Calculations on an O vacancy near the interface of SiO2 on Si3N4 (model 2) (2-coordinated site (all Si) in a-SiO$_{2}$, 4.2 Å away from interface 1, E$_{F}$ at the top of the a-Si$_{3}$N$_{4}$ valence band, μ set by molecular O$_{2}$) with HISS (remark: one site in one model; not checked against measurements) yield a formation energy of the defect with charge q = +2 of 6.03 eV, a formation energy of the defect with charge q = +1 of 7.65 eV and a formation energy of the defect with charge q = 0 of 5.82 eV. Calculations on interstitial H near the interface of amorphous Al2O3 on ZnO(11-20) (4.2 Å into the amorphous Al2O3 from interface 2, bonded to 1 O at charge +1, bonded to 1 Al at charge -1, Fermi level at the VBM of ZnO, against H2 molecules) with HSE06 (remark: one site in one model; includes a wider rearrangement of the stack; not checked against measurements) yield a formation energy of the defect with charge q = -1 of 3.85 eV. Calculations on SiH$_{3}$ adsorbed on Rh(211) already carrying 3.7 Si adatoms per square nanometre (surface cell area 1.07 nm²) with optB88-vdW//rev-vdW-DF2 (remark: the same calculation in rev-vdW-DF2 missed its lab check on clean surfaces; an adsorbed state may be short-lived) yield a formation energy ΔE$_{f}$ with respect to gaseous SiH$_{4}$ and H$_{2}$ of -2.22 eV. With optB88-vdW//rev-vdW-DF2, we obtain for the SiH$_{3}$ adsorbate on the Si termination of Mo$_{3}$Si(110) with an existing PF$_{3}$ adlayer (3.7 PF$_{3}$ nm⁻²) (surface cell area 1.35 nm²) (remark: the same calculation in rev-vdW-DF2 missed its lab check on clean surfaces) a formation energy ΔE$_{f}$ with respect to gaseous SiH$_{4}$ and H$_{2}$ of -0.55 eV and a coverage-induced change in adsorption energy from the clean surface (positive if weaker) of 0.44 eV. With RPBE//rev-vdW-DF2, we obtain for an adsorbed N atom on Ir(111) in the presence of preadsorbed ethylcyclopentadienyl (1.9 nm⁻²) (surface cell area 1.61 nm²) (remark: the same calculation in rev-vdW-DF2 missed its lab check on clean surfaces) a formation energy ΔE$_{f}$ with respect to gaseous NH$_{3}$ and H$_{2}$ of 1.14 eV. Calculations on one added water molecule (whole or as two hydroxyls) in amorphous Ga-Zn oxide (Ga:Zn = 5:1) (at a site beside a void where it rests at charge 0 as a whole molecule, with O bonded to Ga at 1.96 Å, Fermi level at the conduction band minimum, against water vapour) with r²SCAN (remark: a learned potential made the glass; not checked against measurements, and a related check on crystals missed; without dispersion; one site in one model) yield a formation energy at charge 0 of -1.32 eV. With HISS, we obtain for interstitial In atom in the vicinity of the a-Al$_{2}$O$_{3}$/a-InGa$_{3}$Zn$_{2}$O$_{8}$ interface (1.0 Å into the amorphous Al2O3 from interface 1, bonded to 4 O at charge +3, Fermi level at the VBM of amorphous InGa3Zn2O8, against tetragonal In) (remark: one site in one model; includes a wider rearrangement of the stack; the defect moves or rebonds away from this site; not converged with the cell's size; an unsure charge correction; a hybrid's energy for a metal is a doubtful reference; not checked against measurements) a formation energy of the defect with charge q = +3 of -12.20 eV. Calculations on interstitial O near the interface of amorphous HfO2 on amorphous InGaZnO4 (1.1 Å into the amorphous InGaZnO4 from interface 1, bonded to 1 Hf + 1 O + 1 Zn at charge +2, bonded to 2 In + 1 Zn at charge -2, Fermi level at the VBM of amorphous InGaZnO4, against O2 molecules) with HISS (remark: one site in one model; includes a wider rearrangement of the stack; the defect moves or rebonds away from this site; not converged with the cell's size; not checked against measurements) yield a formation energy of the defect with charge q = +2 of -2.83 eV, a formation energy of the defect with charge q = -1 of 2.03 eV and a formation energy of the defect with charge q = -2 of 4.41 eV. With optB88-vdW//rev-vdW-DF2, we obtain for CC(O)O_ads on platinum (111) (remark: the same calculation in rev-vdW-DF2 missed its lab check) a ΔE$_{f}$ (vs. CH$_{4}$(g), H$_{2}$O(g), H$_{2}$(g)) of 3.92 eV. Calculations on HCO adsorbed on Ru(0001) precovered with 11.8 F per nm² (1.02 nm² cell) with rev-vdW-DF2 (remark: this method missed its lab check on clean surfaces) yield a ΔE$_{f}$ (vs. CH$_{4}$(g), H$_{2}$O(g), H$_{2}$(g)) of 2.06 eV. Calculations on N_O defect near the interface between amorphous HfO$_{2}$ and the amorphous InGa$_{3}$Zn$_{2}$O$_{8}$ beneath it (1.9 Å into the amorphous HfO2 from interface 1, at a site bonded to 3 Hf + 1 Zn, Fermi level at the VBM of amorphous InGa3Zn2O8, against N2 molecules and O2 molecules) with HISS (remark: one site in one model; not checked against measurements) yield a formation energy of the defect with charge q = 0 of 5.58 eV and a formation energy of the defect with charge q = -1 of 8.30 eV. With RPBE//rev-vdW-DF2, we obtain for surface-bound NH on aluminum-terminated NiAl(100) (remark: the same calculation in rev-vdW-DF2 missed its lab check) a formation energy ΔE$_{f}$ with respect to gaseous NH$_{3}$ and H$_{2}$ of -0.52 eV. With RPBE//rev-vdW-DF2, we obtain for OH adsorbed on Al-terminated Ni2Al3(10-11) (remark: the same calculation in rev-vdW-DF2 missed its lab check) a formation energy ΔE$_{f}$ with respect to gaseous H$_{2}$O and H$_{2}$ of -1.53 eV. With r2SCAN+rVV10, we obtain for interstitial H near the interface of amorphous HfO2 on monolayer WS2 (5.6 Å into the amorphous HfO2 from interface 2, bonded to 1 O at charge +1, bonded to 3 Hf at charge -1, Fermi level at the VBM of monolayer WS2, against H2 molecules) (remark: one site in one model; not checked against measurements) a formation energy of the defect with charge q = -1 of 2.72 eV. With r2SCAN+rVV10//rev-vdW-DF2, we obtain for atomic H adsorbed on Al/Rh-terminated RhAl(110) precovered with 4.0 Al(CH$_{3}$) per nm² (surface cell area 1.01 nm²) (remark: the same calculation in rev-vdW-DF2 missed its lab check on clean surfaces) an E$_{f}$ [reference species: H$_{2}$(g)] of -0.56 eV and a coverage-induced change in adsorption energy from the clean surface (positive if weaker) of 0.05 eV. Calculations on the cyclo-CCHCHCHCH adsorption structure on Ti$_{5}$Si$_{3}$(0001) with Si/Ti surface termination with r2SCAN+rVV10//rev-vdW-DF2 (remark: the same calculation in rev-vdW-DF2 missed its lab check; run without spin, with rev-vdW-DF2's change with spin added; the program warned about an electronic state) yield a formation energy ΔE$_{f}$ with respect to gaseous CH$_{4}$ and H$_{2}$ of 4.87 eV. With RPBE//rev-vdW-DF2, we obtain for SiHCl$_{2}$/IrSi(011) (b < a < c setting, Si-terminated) with 8.9 Cl/nm² preadsorbed (surface cell area 1.57 nm²) (remark: the same calculation in rev-vdW-DF2 missed its lab check on clean surfaces; the layer rearranges into a higher form than its reference, and a lower one may exist; an adsorbed state may be short-lived) a ΔE$_{f}$ (vs. HCl(g), SiH$_{4}$(g), H$_{2}$(g)) of -0.12 eV and a coverage-induced change in adsorption energy from the clean surface (positive if weaker) of 2.17 eV. With HSE06, we obtain for Cl on O's site in amorphous In2O3 (at an O site originally bonded to In at 2.10 Å, In at 2.18 Å, In at 2.21 Å, In at 2.22 Å, Fermi level at the conduction band minimum, against ½Cl2 and ½O2) (remark: a learned potential made the glass; not checked against measurements; one site in one model; includes a lasting rearrangement of the glass) a formation energy at charge +1 of 0.83 eV. With r2SCAN+rVV10//rev-vdW-DF2, we obtain for atomic N adsorbed on Mo(110) precovered with 8.9 Cl per nm² (1.12 nm² cell) (remark: the same calculation in rev-vdW-DF2 missed its lab check on clean surfaces; the layer rearranges into a higher form than its reference, and a lower one may exist) a formation energy ΔE$_{f}$ with respect to gaseous NH$_{3}$ and H$_{2}$ of -0.03 eV and a coverage-induced change in adsorption energy from the clean surface (positive if weaker) of 0.93 eV. Calculations on interstitial H near the interface of amorphous Y2O3 on amorphous SiO2 (3.7 Å into the amorphous Y2O3 from interface 1, bonded to 1 O at charge +1, bonded to 3 Y at charge -1, Fermi level at the VBM of amorphous Y2O3, against H2 molecules) with HSE06 (remark: one site in one model; its depth differs with its charge; not checked against measurements) yield a formation energy of the defect with charge q = +1 of -2.72 eV. Calculations on a-In-Zn-O (In:Zn = 2:1) containing an F_i defect (site where it relaxes to a fluoride ion in charge state -1, d(F–Zn) = 2.07, 2.49 Å, d(F–In) = 2.12 Å, E$_{F}$ = E$_{CBM}$, μ_F = ½E(F$_{2}$)) with HISS (remark: a learned potential made the glass; not checked against measurements; one site in one model; includes a lasting rearrangement of the glass) yield a formation energy at charge -1 of -3.69 eV. With HSE06, we obtain for substitutional N on the O site in amorphous In-Zn-O (In:Zn = 1:2) (O site, host bond lengths O–Zn 1.94 Å, O–In 2.17 Å, O–In 2.17 Å, O–Zn 2.32 Å, Fermi energy at the conduction-band edge, μ referenced to ½N$_{2}$ and ½O$_{2}$) (remark: a learned potential made the glass; not checked against measurements, and a related check on crystals missed; one site in one model; includes a lasting rearrangement of the glass) a formation energy at charge +1 of 5.67 eV and a formation energy at charge -1 of 4.34 eV. Calculations on cyclo[C(CHCH2)CHCHCHCH] adsorbed on Ni-terminated δ-Ni2Si(100) (axes b < a < c) precovered with 15.3 Si per nm² (surface cell area 1.05 nm²) with r2SCAN+rVV10//rev-vdW-DF2 (remark: the same calculation in rev-vdW-DF2 missed its lab check on clean surfaces) yield a formation energy ΔE$_{f}$ with respect to gaseous CH$_{4}$ and H$_{2}$ of 8.02 eV and a coverage-induced change in adsorption energy from the clean surface (positive if weaker) of 1.17 eV. With r²SCAN, we obtain for near-interface O interstitial in HfSiO$_{4}$/Si(001) (0.5 Å into the Si from interface 2, the lower (001) face of Si against HfSiO4, bonded to 3 Si at charge +2, bonded to 2 Si at charge -2, Fermi level at the VBM of Si, against O2 molecules) (remark: one site in one model; not converged with the cell's size; its depth differs with its charge; not checked against measurements) a formation energy of the defect with charge q = +2 of -1.40 eV and a formation energy of the defect with charge q = +1 of -1.43 eV. With r²SCAN, we obtain for substitutional F on the O site in amorphous Ga-Zn-O (Ga:Zn = 1:2) (at an O site with original bond lengths of 1.83 and 1.85 Å (Ga–O) and 1.99 Å (Zn–O), E$_{F}$ at the CBM, relative to ½F$_{2}$ and ½O$_{2}$) (remark: a learned potential made the glass; not checked against measurements; one site in one model; includes a lasting rearrangement of the glass) a formation energy at charge +1 of -0.41 eV. With rev-vdW-DF2, we obtain for atomic O adsorbed on Ru/Si-terminated CsCl-type RuSi(110) precovered with 12.3 O per nm² (surface cell area 0.97 nm²) (remark: this method missed its lab check on clean surfaces; the surface itself rearranges; the layer rearranges into a higher form than its reference, and a lower one may exist; the layer has a lower arrangement that the search missed; the search may have missed a lower arrangement of the layer; may include a further rebuilding of the surface) a formation energy ΔE$_{f}$ with respect to gaseous H$_{2}$O and H$_{2}$ of -0.44 eV and a coverage-induced change in adsorption energy from the clean surface (positive if weaker) of -0.21 eV. With r2SCAN+rVV10//rev-vdW-DF2, we obtain for Mo(cyclo[CCHCHCHCH])Cp adsorbed on Mo/Si-terminated tetragonal MoSi2(110) (remark: the same calculation in rev-vdW-DF2 missed its lab check; an adsorbate's ring lies on the surface, and has nearly left its metal) an E$_{f}$ [reference phases: Mo(s), CH$_{4}$(g), H$_{2}$(g)] of 11.19 eV. Calculations on SiH$_{3}$ adsorbed on Si-terminated NbSi$_{2}$(10-12) with 13.7 × 10¹⁴ atoms/cm² of predeposited Si (surface cell area 1.53 nm²) with rev-vdW-DF2 (remark: this method missed its lab check on clean surfaces; the layer has a lower arrangement that the search missed) yield a formation energy ΔE$_{f}$ with respect to gaseous SiH$_{4}$ and H$_{2}$ of -0.67 eV and a coverage-induced change in adsorption energy from the clean surface (positive if weaker) of 0.24 eV. With HSE06, we obtain for Cl occupying the oxygen site in amorphous 1:1:4 In-Ga-Zn oxide (at an O site with original bond lengths of 1.91 and 1.92 Å (Zn–O) and 2.08 Å (In–O), E$_{F}$ at the CBM, relative to ½Cl$_{2}$ and ½O$_{2}$) (remark: a learned potential made the glass; not checked against measurements; one site in one model; includes a lasting rearrangement of the glass) a formation energy at charge +1 of 0.50 eV. Calculations on an O vacancy near the interface of amorphous HfO2 on amorphous Al2O3 (0.1 Å into the amorphous Al2O3 from interface 1, at a site bonded to 1 Al + 2 Hf, Fermi level at the VBM of amorphous HfO2, against O2 molecules) with HISS (remark: one site in one model; a nearby site is lower; a lower state of another sort isn't counted; not checked against measurements) yield a formation energy of the defect with charge q = +1 of 2.54 eV. Calculations on F interstitial in amorphous In-Ga-Zn-O (In:Ga:Zn = 1:1:2) (site where it relaxes to a fluoride ion in charge state -1, d(F–Zn) = 1.95, 2.47 Å, d(F–Ga) = 2.00 Å, E$_{F}$ = E$_{CBM}$, μ_F = ½E(F$_{2}$)) with HSE06 (remark: a learned potential made the glass; not checked against measurements; one site in one model) yield a formation energy at charge -1 of -2.89 eV. With HSE06, we obtain for near-interface oxygen vacancy in a-ZrO$_{2}$/a-SiO$_{2}$ (2-coordinated site (all Si) in a-SiO$_{2}$, 4.1 Å away from interface 2, E$_{F}$ at the top of the a-ZrO$_{2}$ valence band, μ set by molecular O$_{2}$) (remark: one site in one model; not checked against measurements) a formation energy of the defect with charge q = +1 of 4.25 eV and a formation energy of the defect with charge q = 0 of 5.56 eV.